First-principles data

MnYSi in Pnma, Si_Mn^×, 24-atom supercell, elemental reference states; DFT-HSE06 (remark: doubtful: it includes the strain energy of another functional's geometry); formation energy: 0.47 eV
Hf3RuZn2 in P4/mmm, (110) surface, 9.1 Å film; N12; density of states within about 0.2 eV of the Fermi level: 0.764 states/eV per atom
Al5Ba4 in P63/mmc, Cs_Ba (10-fold site), 1 in every 16 substituted; DFT-r2SCAN (remark: doubtful: the run may have ended in a false, metastable or unconverged electronic or spin state); net spin moment of the cell: 0.124 μB
CrB-type SrGe in Cmcm, Ca substituting for Sr, 1 in 16; DFT-PBEsol; substitution energy: 0.00 eV
SiO2 in P1, Cd substituting for Si (site 2 of 4), 1 in 8; DFT-r2SCAN; mean distance from the doped site to its 4 nearest neighbours: 2.161 Å; change in volume per atom: -1.866 %
La3PS2 in C2/m; DFT-PBEsol; volume: 25.2 Å³ per atom
IrW in P4/mmm, (110) surface, 5.8 Å thick film; DFT-PBEsol; work function: 4.87 eV
GaIn4As4Sb in Imm2, (100) surface, 8.6 Å thick film; DFT-r2SCAN; electron affinity: 4.00 eV